DFT results

- Gd7Pt3 (space group #186): r2SCAN absolute value of the spin moment μS at the Gd site (SOC included) 7.24 μ_B, total spin moment (SOC included) 54.68 μB per formula unit
- NdZnTl (space group P63/mmc): r2SCAN 5d-projected electron count per Nd site in the occupied bands 2.3, barycentre of the filled part of the Nd 5d band referenced to the Fermi energy -1.88 eV, 3d-projected electron count per Zn site in the occupied bands 10, barycentre of the filled part of the Zn 3d band referenced to the Fermi energy -7.41 eV, 6s-projected electron count per Tl site in the occupied bands 1.4, barycentre of the filled part of the Tl 6s band referenced to the Fermi energy -7.10 eV
- LiAgCo2F8 (space group #65): r2SCAN+U distance to the convex hull 33 meV per atom, density ρ 4.38 g/cm3
- MgZnO2 (space group #122): r2SCAN band gap pressure coefficient 23.6 meV/GPa, theoretical V(dE_g/dV) -3.23 eV, theoretical change in the smallest direct energy gap per unit volumetric strain -3.23 eV, hydrostatic bulk modulus 137 GPa
- CaScPd2Ga2 (space group #164): r2SCAN g(EF) 0.60 per eV per atom
- Y2NiOs3 (space group #166): HSE06 theoretical electronic band gap 0.00 eV
- vanadium monoboride (VB) (space group #62): r2SCAN maximum ρλ over the transport axes 21.3 ×10⁻¹⁶ Ω m²
- niobium disulfide (NbS2) (space group #187): HSE06 highest Nb on-site moment magnitude within atom-centered spheres 0.50 μ_B
- Sc2MgPd (space group P4/mmm): r2SCAN absolute value of the nuclear quadrupole coupling constant of magnesium 4.48 MHz, max. NQR freq. (Mg) 1.34 MHz, main component Vzz of the EFG tensor at Pd 6.12 ×10²¹ V/m², η of the EFG at Pd 0.00, absolute value of the nuclear quadrupole coupling constant of palladium 97.6 MHz, max. NQR freq. (Pd) 29.3 MHz
- CsUOBr4 (space group C2/m): r2SCAN+rVV10 5p-projected electron count per Cs site in the occupied bands 6.0, cesium 5p band centre (filled states only, valence band top at zero) -7.19 eV, 6d-projected electron count per U site in the occupied bands 1.8, uranium 6d band centre (filled states only, valence band top at zero) -3.17 eV, 5f-projected electron count per U site in the occupied bands 2.7, uranium 5f band centre (filled states only, valence band top at zero) -1.32 eV
- Zn2CoAsO6 (space group #15): r2SCAN+U conduction-band effective mass 4.30 m_e
- ZnCo2O4 (space group Fd-3m): r2SCAN+U shifted to the HSE06 gap E_onset (direct absorption, α = 10/μm) 4.26 eV, α_direct at λ = 589 nm 0.00 per μm, ideal solar cell efficiency η (thickness L = 0.5 μm, direct absorption) 0.0 %